formula & symmetry & system & theory & remark & IP [eV] & observed \\
\hline
AlGaS3 & No. 9 & (010) face, slab thickness = 9.6 Å & PW91 & - & 6.23 & - \\
GaP & - & slab model of the (11-20) surface, around 8 angstroms thick, outermost phosphorus swapped out for antimony & GGA-PBEsol & - & 5.01 & - \\
BN & F-43m & (110) surface, 9.0 Å film & GGA-PBEsol & - & 6.70 & - \\
In2NAs & R3m & (11-20) surface, 7.7 Å film & GGA-PBEsol & - & 4.83 & - \\
trirutile-type TiLi2F6 & - & (001) face, slab thickness = 13.4 Å & GGA-PBEsol & - & 8.34 & - \\
MoSeTe & No. 164 & free-standing 2D crystal, 1L nanosheet & GGA-PBE & doubtful & 4.76 & - \\
β-Ga2O3 & No. 12 & (100) face, slab thickness = 11.9 Å & GGA-PBE & - & 7.00 & - \\
Sb4Se3Te3 & No. 2 & (110) face, slab thickness = 7.0 Å & GGA-PBEsol & - & 4.91 & - \\
paraguanajuatite (Bi2Se3) & - & free-standing 2D crystal, 1L nanosheet & r2SCAN+D3(BJ) & - & 6.20 & - \\
TlCl & No. 225 & (001) face, slab thickness = 13.1 Å & GGA-PBE & - & 5.55 & - \\
alpha-ZnP2 & - & (001) face, slab thickness = 9.2 Å & GGA-PBEsol & - & 5.06 & - \\
6R-PbI2 & - & free-standing 2D crystal, 4-layer & r2SCAN+D3(BJ) & - & 6.38 & - \\
NaCl & - & slab model of the (110) surface, around 8 angstroms thick, outermost sodium swapped out for lithium & HSE06@PBE & - & 7.93 & - \\
BiSbTe3 & No. 160 & free-standing 2D crystal, 1L nanosheet & r2SCAN+D3(BJ) & doubtful & 5.27 & - \\
BiSbSeTe2 & No. 160 & free-standing 2D crystal, 2-layer & r2SCAN+D3(BJ) & doubtful & 5.61 & - \\
Al2Ga2N3P & No. 156 & (11-20) face, slab thickness = 5.0 Å & DFT-LDA & - & 5.41 & - \\
SnS2 & No. 122 & (110) face, slab thickness = 15.2 Å & HSE06@PBE & - & 7.35 & SnS2 (P-3m1): ionisation energy 6.44 eV (single crystal, 300 K, slight surface contamination, possible band bending, XPS) \\
P-AuBr & - & free-standing 2D crystal, 3-layer & PBE+D3(BJ) & - & 5.29 & - \\
CaBe2As2 & P-3m1 & (11-20) surface, 11.4 Å film & SCAN & - & 4.07 & - \\
PbSnSTe & No. 160 & (11-20) face, slab thickness = 6.6 Å & r²SCAN & - & 4.51 & - \\
SnPbO2 & No. 11 & free-standing 2D crystal, 1L nanosheet & GGA-PBE & - & 4.54 & - \\
R-Nb2O5 & - & (100) face, slab thickness = 6.5 Å & GGA-PBEsol & - & 5.91 & Nb2O5 (phase not stated): ionisation energy 7.79 eV \\
AlScN2 & No. 123 & (110) face, slab thickness = 8.6 Å & DFT-LDA & - & 3.94 & - \\
chalcopyrite GaCuSe2 & No. 122 & (110) face, slab thickness = 4.0 Å & GGA-PBE & - & 5.57 & - \\